DFT results

Q: What does r2SCAN give for the (100) surface of Mn2SiGe [P21] (13.8 Å film) (remark: doubtful)?
A: The work function φ is 4.4 eV.

Q: What does r2SCAN give for a (100) slab of WGeSi [C2/m, No. 12] (8.0 Å film)?
A: The work function φ is 4.6 eV.

Q: What does PBEsol give for a (001) slab of orthorhombic NiGe [Pnma, No. 62] (11.5 Å film)?
A: The work function φ is 4.4 eV.

Task: estimate the PBEsol result for a (110) slab of TiNbSi₄ [F222, No. 22] (4.1 Å film).
Answer: work function φ 4.2 eV

Task: estimate the optB88-vdW result for a (111) slab of Cu3Au-type TaIr₃ (9.1 Å film).
Answer: work function φ 4.9 eV

Q: What does PBE give for a (100) slab of ZrPtGe₂ [Pmn2₁, No. 31] (6.1 Å film)?
A: The work function φ is 4.4 eV.

Task: estimate the PBE result for a (110) slab of Ta₂MoCo [Fm3̄m, No. 225] (4.5 Å film).
Answer: work function φ 4.4 eV

Q: What does vdW-DF give for the (110) surface of MnNi4 [I4/mmm] (6.9 Å film) (remark: doubtful)?
A: The work function φ is 4.5 eV.

Task: estimate the PBEsol result for a nanosheet of TlGaSeTe [R3m, No. 160] (4 layers) (remark: doubtful).
Answer: work function φ 4.6 eV

Q: What does r2SCAN give for a (010)-oriented film of TiNbO₄ (about 10 Å thick ({110} on the underlying tetragonal axes))?
A: The work function φ is 4.1 eV.

Q: What does PBEsol give for a (110)-oriented film of Fe₃Ga (about 8 Å thick, with Ru for the outermost Fe)?
A: The work function φ is 4.8 eV.

In experiments on NbC (Fm-3m), the work function is 3.8 eV.
Task: estimate the PBE result for a (101̄0) slab of NbC [P6₃/mmc, No. 194] (16.2 Å film).
Answer: work function φ 3.5 eV

Q: What does r2SCAN give for a (100) slab of Ti₂Mo₂CN [Imm2, No. 44] (8.4 Å film)?
A: The work function φ is 3.7 eV.

Q: What does revTPSS give for the (11-20) surface of AsP [R3m] (16.3 Å film)?
A: The work function φ is 4.8 eV.

Q: What does HSE06 give for a (110) slab of NbTe₄ [P4/mcc, No. 124] (18.4 Å film)?
A: The work function φ is 3.6 eV.

Task: estimate the PBEsol result for a (010) slab of NbW [Cmme, No. 67] (9.2 Å film).
Answer: work function φ 4.7 eV

Experiment gives RuO2 (P42/mnm) a work function of 5 eV.
Q: What does PBEsol give for the (001) surface of RuO2 [P42/mnm] (7.7 Å film)?
A: The work function φ is 4.4 eV.

Task: estimate the PBEsol result for a (112̄0) slab of MoP [P6̄m2, No. 187] (6.4 Å film).
Answer: work function φ 4.6 eV

Task: estimate the revPBE result for the (001) surface of W2Re [Fmmm] (19.8 Å film).
Answer: work function φ 4.5 eV

Task: estimate the PBE result for the (010) surface of FeB-type YNi [Pnma] (4.1 Å film) (remark: doubtful).
Answer: work function φ 3.2 eV

Task: estimate the LDA result for a (110)-oriented film of Sn (about 12 Å thick, with In for the outermost Sn).
Answer: work function φ 4.2 eV

Q: What does PBE give for a (001)-oriented film of NiAl₂ (about 12 Å thick ({001} on the underlying tetragonal axes))?
A: The work function φ is 4.1 eV.

Task: estimate the r2SCAN result for a (100) slab of Cu3Ti-type Cu₃Sn (6.4 Å film).
Answer: work function φ 4.7 eV

Q: What does PBE give for a (100) slab of PtNiSi₂ [Pmn2₁, No. 31] (3.5 Å film)?
A: The work function φ is 4.6 eV.

Task: estimate the PBEsol result for the (11-20) surface of TaNbC2 [P-6m2] (3.7 Å film).
Answer: work function φ 4.0 eV

Task: estimate the optB86b-vdW result for a (112̄0) slab of WSiC₂ [P3m1, No. 156] (7.7 Å film).
Answer: work function φ 4.8 eV

Task: estimate the PBEsol result for a (101̄1) slab of GeSb₂Te₄ [R3̄m, No. 166] (7.3 Å film).
Answer: work function φ 4.6 eV

Q: What does r2SCAN give for a (100) slab of NbWO₄ [Cmmm, No. 65] (14.1 Å film)?
A: The work function φ is 4.8 eV.

Q: What does LDA give for a sheet of alpha-TiCl3 [R-3] (3 layers)?
A: The work function φ is 5.4 eV.

Measurements on InSb (F-43m) find a work function of 4.77 eV (300 K, photoelectric emission).
Task: estimate the revPBE result for a (100) slab of beta-tin-type InSb [I4̄m2, No. 119] (14.9 Å film).
Answer: work function φ 4.2 eV

As measured, TaN (phase not stated) has a work function of 4.3 eV (film, approximate, gate metal).
Task: estimate the PBEsol result for a (101̄0) slab of epsilon-TaN [P6̄2m, No. 189] (16.4 Å film).
Answer: work function φ 4.4 eV

Q: What does RPBE give for the (100) surface of V2RuCoSi2 [Pmn21] (3.7 Å film)?
A: The work function φ is 4.4 eV.